Calculated properties

wurtzite aluminum nitride [P6$_{3}$mc, hexagonal], Ru$_{\mathrm{Al}}$ center, charge -2, spin 3/2, about C3v symmetry, nucleus: Al with 4 N at 1.88 to 1.89 Å, 5.23 Å from the atom with the most spin
functional: hybrid DFT (HSE06)
remark: the isotropic part lacks core polarization
²⁷Al isotropic hyperfine coupling constant: 2.15 MHz
axial part b of the aluminum-27 hyperfine interaction (A∥ = A$_{iso}$ + 2b): 0.26 MHz

alpha-alumina, Co$_{\mathrm{Al}}$ center, charge -1, spin 3/2, about C3 symmetry, nucleus: Al with 6 O at 1.81 to 1.98 Å, 3.57 Å from the atom with the most spin, mean of 3 alike
functional: r2SCAN on HSE06 geometries
remark: the isotropic part lacks core polarization
²⁷Al isotropic hyperfine coupling constant: 0.56 MHz
axial part b of the aluminum-27 hyperfine interaction (A∥ = A$_{iso}$ + 2b): 0.43 MHz